First-principles data

Ti2TaC (space group P21/m) | r2SCAN meta-GGA | density: 8.27 g/cc | signed distance to the hull of all other phases (positive above): 100 meV per atom | energy of cohesion: 6.70 eV per atom | density of states at the Fermi level: 0.70 per eV per atom
IrNi₃O₆ (space group R3) | r2SCAN meta-GGA | density: 7.94 g/cc | signed distance to the hull of all other phases (positive above): 36 meV per atom | energy of cohesion: 4.85 eV per atom
HgNiSe2 (space group P3), no spin | r²SCAN+rVV10 | density: 8.03 g/cc | energy of cohesion: 3.02 eV per atom | density of states at the Fermi level: 0.282 per eV per atom
Gd₂O₆U (space group Immm) | r2SCAN meta-GGA | density: 9.29 g/cc | signed distance to the hull of all other phases (positive above): -52 meV per atom | energy of cohesion: 7.07 eV per atom
BiCu₄O₄ (space group P4/mmm) | r²SCAN+rVV10 | density: 8.14 g/cc | signed distance to the hull of all other phases (positive above): 82 meV per atom | energy of cohesion: 4.13 eV per atom | density of states at the Fermi level: 0.16 per eV per atom
B₂O₆SrTe (space group P1̄), NSP calculation | r2SCAN meta-GGA | density: 4.08 g/cc | energy of cohesion: 5.66 eV per atom
AlNZn (space group P6₃mc) | r2SCAN meta-GGA | density: 4.24 g/cc | signed distance to the hull of all other phases (positive above): 453 meV per atom | energy of cohesion: 3.92 eV per atom | density of states at the Fermi level: 0.07 per eV per atom
AlMgO₄Sc (space group R3m) | r2SCAN meta-GGA | density: 3.54 g/cc | signed distance to the hull of all other phases (positive above): 54 meV per atom | energy of cohesion: 6.33 eV per atom
Cu₃O₄Sn (space group C2/m) | r²SCAN+rVV10 | density: 6.25 g/cc | energy of cohesion: 4.48 eV per atom
Ba₂MgN₃Sm (space group Cm) | r2SCAN meta-GGA | density: 5.77 g/cc | signed distance to the hull of all other phases (positive above): 94 meV per atom
Ga₂InMn₁₂V₉ (space group I4/mmm) | r2SCAN meta-GGA | density: 6.83 g/cc | signed distance to the hull of all other phases (positive above): 15 meV per atom | energy of cohesion: 3.93 eV per atom | density of states at the Fermi level: 0.36 per eV per atom
Au₆LiSn₉ (space group P3m1) | r2SCAN meta-GGA | density: 9.83 g/cc | signed distance to the hull of all other phases (positive above): 31 meV per atom | energy of cohesion: 3.37 eV per atom | density of states at the Fermi level: 0.37 per eV per atom